Calculated properties

MgCdSe2(11-20) surface (space group R3m), 6.4 Å thick film by HSE → computed energy gap 2.95 eV
Au3In(100) surface (space group Pmmn), 9.4 Å thick film by PBE+D3(BJ) (remark: doubtful: it includes the strain energy of another functional's geometry) → surface formation energy 1.35 J/m²
B1 LaSb by GGA-PBE → enthalpy of formation -1.28 eV per atom [observed: formation enthalpy -70.8 kcal/mol (NaCl type)]
SrCaSn(010) surface (space group Pnma), 5.1 Å thick film by GGA-PBEsol → average nearest-neighbor distance 3.211 Å, vertical distance between the film's topmost and bottommost nuclei 3.256 Å, minimum atomic pair distance r_min 3.157 Å
CrMoCN(11-20) surface (space group P3m1), 8.4 Å thick film by PET-OMat-S (machine-learned potential) → surface formation energy 2.07 J/m²
NbTiN2 (space group P3m1) by GGA-PBE → near-Fermi-level density of states (DOS, window half-width ≈ 0.2 eV) 0.706 states/eV per atom, average band velocity magnitude at EF 2.820 10⁵ m/s
In3Ga2AlN6 (space group Cm) by HSE06@PBE → computed widest band gap in the vicinity of the Fermi level 1.742 eV, computed highest occupied to lowest unoccupied eigenvalue gap 1.742 eV
Al2SeS, I replacing Se in a sheet, sublattice concentration 1/9 by GGA-PBEsol → lattice constant a 3.632 Å, thickness excluding van der Waals radii 4.974 Å, average bond length at the dopant site (3 nearest neighbors) 2.758 Å, per-atom area change ΔA/A0 0.173 %
InTaS2Se2 (space group Pm), Sn replacing In, sublattice concentration 1/4 by PBE+D3(BJ) → lattice constant a 5.832 Å, lattice constant b 3.587 Å, length of lattice vector c 6.623 Å, average bond length at the dopant site (5 nearest neighbors) 2.648 Å, relative variation of the volume per atom -1.258 %
Co4SiGe3 (space group R3), Bi substituting for Si, 1 in 4 by LDA → computed highest occupied to lowest unoccupied eigenvalue gap 0.000 eV
FeNi3B2(110) surface (space group Fmm2), 3.6 Å thick film by LDA (remark: not the ground state) → near-Fermi-level density of states (DOS, window half-width ≈ 0.2 eV) 0.860 states/eV per atom, spin polarization near the Fermi level -51.80 %, largest atomic spin magnetic moment 2.686 Bohr magnetons
AuCu3Sn4(10-10) surface (space group P-3m1), 7.2 Å thick film by GGA-PBEsol → surface formation energy 0.91 J/m²
GeSi3C3Sn (space group P3m1), Ga replacing Ge, sublattice concentration 1/4 by SCAN (remark: doubtful: it includes the strain energy of another functional's geometry) → substitutional energy -0.33 eV
Cd3ZnSe2Te2 (space group P3m1) by r²SCAN → computed widest band gap in the vicinity of the Fermi level 0.527 eV, computed highest occupied to lowest unoccupied eigenvalue gap 0.527 eV
Hf3SiO8 (space group Cmmm), (010) surface, 9.9 Å film by GGA-PBEsol → average nearest-neighbor distance 1.872 Å, vertical distance between the film's topmost and bottommost nuclei 9.281 Å, minimum atomic pair distance r_min 1.694 Å
HfSn3Se8 (space group P-3m1), two-dimensional structure, layer count 2 by optB88-vdW → E_vac − E_CBM 5.93 eV
4H-ZnS(11-20) surface, 5.7 Å thick film by GGA-PBEsol → ionization potential (IP) 6.17 eV [observed: ZnS (phase not stated): ionisation energy 7.5 eV]
Sb2Se3 (space group Pnma), two-dimensional structure, layer count 2 by HSE06@PBE → computed energy gap 1.19 eV [observed: bulk Sb2Se3 (Pnma): band gap 1.2 eV (300 K)]
Cd2PCl(11-20) surface (space group P3m1), 4.3 Å thick film by LDA → ionization potential (IP) 5.89 eV
TiCd(100) surface (space group P4/nmm), 5.7 Å thick film by r²SCAN → near-Fermi-level density of states (DOS, window half-width ≈ 0.2 eV) 1.046 states/eV per atom
CdAl2SnSb4(010) surface (space group Cm), 9.0 Å thick film by vdW-DF (remark: doubtful: it includes the strain energy of another functional's geometry) → surface formation energy 0.44 J/m²
FeNiCu(11-20) surface (space group P3m1), 3.7 Å thick film by GGA-PBEsol → surface formation energy 2.38 J/m²
ZrTiSe4, Sb replacing Se (next to 2 Ti and 1 Zr) in a sheet, sublattice concentration 1/24 by r²SCAN → electron work function 5.69 eV
MnP-type PtSi, Au replacing Pt, sublattice concentration 1/16 by SCAN → near-Fermi-level density of states (DOS, window half-width ≈ 0.4 eV) 0.254 states/eV per atom